Formula & Symmetry & Case & Method & Result \\
\hline
Ni$_3$Sb$_2$As$_2$ & No. 14 & - & BEEF-vdW & DOS within ~0.4 eV of E$_F$ 0.513 states/eV per atom \\
Mg$_2$Cd$_3$SSe$_4$ & No. 8 & neutral vacant Mg site (next to 3 S and 1 Se), 30-atom simulation cell & DFT-HSE06 & theoretical occupied-unoccupied gap 0.000 eV; largest local magnetic moment (spin contribution) 0.329 Bohr magnetons \\